Simulation summary

At the r²SCAN level, orthorhombic AlNiPt in Pnma, orthorhombic (remark: doubtful) shows a mixing enthalpy with respect to Pnma Ni2Al and Pnma Pt2Al of -53.94 meV atom⁻¹. At the vdW-DF2 level, NiPt7Al4 in Pm (remark: doubtful: it includes the strain energy of another functional's geometry) shows a mixing enthalpy with respect to Pnma Ni2Al and Pnma Pt2Al of -4.855 meV atom⁻¹.